Relaxed structures from a DFT study of SiI4 adsorbed on Si-terminated hexagonal MoSi2(10-11)

They can include metastable forms and reference structures, such as a clean host or a free molecule. Learned potentials proposed many of the starting structures, and made any amorphous part.

A slab (I4Mo18Si43), relaxed in rev-vdW-DF2 with the first 27 atoms held:
65
Lattice="10.3614 0 0 -1.1248 10.3002 0 0 0 27.5" pbc="T T F"
Si 4.466 0.665 6
Si 9.451 2.389 6.018
Si 7.545 4.098 6
Si 2.169 5.822 6.018
Si 0.262 7.532 6
Si 5.248 9.255 6.018
Si 1.502 1.751 6.596
Si 4.58 5.184 6.596
Si 7.659 8.617 6.596
Si 7.383 1.099 7.139
Mo 5.476 2.832 7.148
Si 0.1 4.532 7.139
Mo 8.555 6.265 7.148
Si 3.179 7.965 7.139
Mo 1.273 9.699 7.148
Mo 9.818 0.487 7.717
Mo 2.536 3.92 7.717
Mo 5.614 7.354 7.717
Si 3.408 1.566 8.296
Mo 8.417 3.292 8.287
Si 6.487 4.999 8.296
Mo 1.134 6.726 8.287
Si -0.796 8.433 8.296
Mo 4.213 10.159 8.287
Si 0.491 2.657 8.839
Si 3.57 6.09 8.839
Si 6.649 9.524 8.839
Si 1.387 0.367 9.379
Si 6.37 2.109 9.417
Si 4.463 3.801 9.38
Si 9.448 5.55 9.42
Si 7.545 7.238 9.37
Si 2.158 8.954 9.427
Si 8.771 1.469 10.062
Si 1.494 4.912 10.07
Si 4.572 8.332 10.07
Si 4.287 0.804 10.524
Mo 5.423 5.983 10.472
Mo 8.492 9.418 10.48
Mo 2.334 2.523 10.6
Si 7.346 4.274 10.581
Si 0.078 7.713 10.574
Mo 6.712 0.193 11.143
Mo 9.753 3.644 11.13
Mo 2.513 7.053 11.209
Mo 5.274 3.016 11.609
Mo 8.332 6.491 11.607
Mo 1.061 9.903 11.6
Si 0.27 1.251 11.807
Si 6.458 8.148 11.834
Si 3.435 4.7 11.86
Si 7.686 2.401 12.207
Si 0.342 5.899 12.244
Si 3.449 9.286 12.265
Si 1.334 3.676 12.742
Si 8.779 0.009 12.849
Si 3.459 1.541 12.796
Si 6.314 5.137 12.831
Si 4.598 6.846 12.83
Si 9.389 8.6 12.834
I 4.298 9.694 15.032
Si 3.559 1.2 15.205
I 0.914 3.393 15.19
I 0.744 10.166 16.471
I 4.696 2.926 16.588
